Simulation summary

formula & symmetry & system & theory & remark & result \\
\hline
a-In-Zn-O (cation ratio In:Zn = 5:1) & - & H atom (neighbours In at 1.82 Å (which has 5 O); nearest O at 2.61 and 2.76 Å) at an O vacancy holding one H (charge -1; as H on metal; the missing O was bonded to 3 In; nearest metals In at 1.7 Å, In at 1.9 Å, In at 2.3 Å, Zn at 3.0 Å and In at 3.8 Å) & HSE06 on r2SCAN geometries & such values missed their lab check, which had only other elements; a learned potential made the glass; it may ionize in a larger cell; metals trap two of the electrons, and in HSE06 such forms are almost never as stable as charge +1 & ²H quadrupole coupling constant C_Q 0.043 MHz; η (EFG) 0.03 \\
reaction HfHCp(NH)* → HfH(Cp)* + NH* on Hf/N-terminated HfN(100) & - & - & RPBE//rev-vdW-DF2 & - & E_TS − E_IS, with the adsorbed reactant as initial state 2.09 eV \\
ordered In₀.₂₅Al₀.₇₅As & P4̄3m, no. 215 & I_As defect, atomically ordered alloy & HSE06 & - & transition level (2+/0) above E_v 1.68 eV; transition level (2+/0) below E_c 0.47 eV \\
c-Si & - & Fᵢ–Pt_Si complex, overall spin moment 1 μB when the defect charge is 0, 0 μB when it is -1, metastable arrangement when it is -1 & r2SCAN & one charge would lose its carrier to a band; such values missed their lab check & structural relaxation energy of the q = 0 state from the atomic positions of the q = -1 state 0.12 eV; HR factor, q = 0, starting at the q = -1 geometry 7.6; accepting-mode phonon energy ħΩ for charge state 0, along the 0/-1 configuration coordinate 16 meV; structural relaxation energy of the q = -1 state from the atomic positions of the q = 0 state 0.10 eV; HR factor, q = -1, starting at the q = 0 geometry 7.0; accepting-mode phonon energy ħΩ for charge state -1, along the 0/-1 configuration coordinate 15 meV \\
Ir(100): CHCCHC* → 2 CHC* & - & - & harmonic transition-state theory on RPBE//rev-vdW-DF2 & - & log10 of the rate constant of the forward reaction in s⁻¹ at 200 °C -0.3; log10 of the rate constant of the forward reaction in s⁻¹ at 300 °C 2.1; log10 of the rate constant of the forward reaction in s⁻¹ at 400 °C 3.9; log10(k_rev/s⁻¹) at 300 °C, per site at unit coverages -1.2 \\
OH-terminated amorphous InGaZnO₄ (6.9 OH nm⁻²) & - & band of the O-H stretch of hydrogen-bonded OH bonded to Ga (one mode per cell) at the reacting site before the step O-HfCl3* + H2O → O-HfCl2(OH)* + HCl (earlier: HfCl4 binds at O-H and loses Cl as HCl), cell area 1.2 nm² & rev-vdW-DF2 & such values missed their lab check in r2SCAN+rVV10; one small patch, and a learned potential made the glass; other bonds also changed, which the equation doesn't show & harmonic vibrational wavenumber ν̃ 3507 cm^-1 \\
step MoBr* → Mo* + Br* on the Si-terminated Mo₃Si(110) surface with a Si precoverage of 14.8 nm⁻² & - & surface cell area 1.35 nm² & harmonic transition-state theory on rev-vdW-DF2 & this method missed its lab check on clean surfaces' barriers; the surface itself rearranges; the layer has a lower arrangement that the search missed; the layer rearranges into a higher form than its reference, and a lower one may exist & log10 of the rate constant of the forward reaction in s⁻¹ at 200 °C 3.9; log10 of the rate constant of the forward reaction in s⁻¹ at 300 °C 5.3; log10 of the rate constant of the forward reaction in s⁻¹ at 400 °C 6.3; log10(k_rev/s⁻¹) at 300 °C, per site at unit coverages 12.7 \\
amorphous oxide with a metal composition of In:Ga:Zn = 2:1:2 & - & In atom (with a share of the trapped electrons; neighbours O at 2.22, 2.26, 2.32 and 2.35 Å; nearest metal Zn at 2.97 Å; 1.72 Å from the defect) at an O vacancy (charge 0; the missing O was bonded to 3 In and 1 Zn; nearest metals In at 1.7 Å, Zn at 1.8 Å, In at 2.1 Å, In at 2.6 Å and Zn at 3.5 Å) & HSE06 on r2SCAN geometries & such values missed their lab check, which had only other elements; a learned potential made the glass & C_Q (e²qQ/h) of ¹¹⁵In -192 MHz; η (EFG) 0.65 \\